Crystal	Space group	System	Functional	Remark	Result
TiCo$_2$Sn (1 1 0) surface	P4/mmm	d$_{slab}$ = 6.5 Å	DFT (PBEsol)	-	magnetic moment 0.04 μB per atom
InGaAlSb$_3$	Cm	neutral Vac$_\text{Ga}$, 36 atoms per supercell, pure elements as reference	DFT (PBEsol)	doubtful	E$_f$ 2.05 eV
FeSeS	P2$_1$3	-	DFT (PBEsol)	-	aggregate compressional wave velocity V$_P$ 7.112 km s⁻¹; polycrystalline shear wave velocity 4.426 km s⁻¹; Debye temperature Θ$_D$ from the average sound velocity 603.8 K
PdNiF$_6$ (11$\bar{2}$0) surface	R$\bar{3}$	d$_{slab}$ = 9.8 Å	HISS	-	magnetic moment 0.25 μB per atom